Task: estimate the DFT (r2SCAN) result for the boron interstitial in SrAg9Ga2 (I4_1/amd).
Answer: B–host binding energy for a single guest atom -2.02 eV, relaxation volume of one B interstitial 9.9 Å3 and M_tot(host cell + one B atom) − M_tot(host cell) 0.00 μB

Q: What does r2SCAN+rVV10 give for Ba2Ta2O7 (Cmcm)?
A: The theoretical smallest direct gap is 3.39 eV.

Task: estimate the DFT (r2SCAN) result for Rb16K7InRh8Cl48 (P-3m1).
Answer: mean atomic volume 33.1 Å^3/atom

Q: What does DFT (r2SCAN) give for La5CuPb3 (P6_3/mcm)?
A: The formation enthalpy is -0.66 eV per atom.

Q: What does r2SCAN+U give for normal spinel MnGa2O4?
A: The largest atomic magnetic moment is 4.05 μB, the saturation magnetization is 0.00 T and the energy of the lowest non-ferromagnetic order relative to the ferromagnetic state is -24 meV per magnetic atom.
When it is measured, the ordered moment is 3.6 μB (cubic, for Mn, 4.2 K).

Q: What does DFT (r2SCAN) give for the (100) surface of BaTaO3 (Pm-3m)?
A: The work function Φ is 1.91 eV.

Q: What does an optimally tuned hybrid (PBE-based) give for perovskite CaTiO3 (Pnma)?
A: The excess of the minimum direct energy gap over Eg as predicted by the optimally tuned hybrid is 0.00 eV, the optimally tuned short-range exact-exchange fraction is 23.4 % and the position variance ⟨r²⟩ − ⟨r⟩² of the tuning Wannier function is 1.14 Å².

Task: estimate the DFT (PBEsol) result for the (331) surface of Heusler CuAuZn2 (Fm-3m).
Answer: work function Φ 4.61 eV